At the r²SCAN level, Mn3Ge2Sb (Cmcm) shows a ρ_calc of 6.67 g/cm^3, an energy relative to competing phases of 31 meV per atom, an atomisation energy per atom of 3.48 eV/atom and a DOS at EF of 0.32 per eV per atom. According to r²SCAN, Y2MnCo3 (P6/mmm) has a ρ_calc of 6.35 g/cm^3, an atomisation energy per atom of 4.28 eV/atom and a DOS at EF of 0.48 per eV per atom. At the r²SCAN level, LaRu2B2 (Fddd) shows a ρ_calc of 7.97 g/cm^3, an atomisation energy per atom of 6.37 eV/atom and a DOS at EF of 0.38 per eV per atom. According to r²SCAN, NiPt2Zn (P4/mmm) has a ρ_calc of 15.67 g/cm^3, an energy relative to competing phases of 18 meV per atom, an atomisation energy per atom of 4.74 eV/atom and a DOS at EF of 0.54 per eV per atom.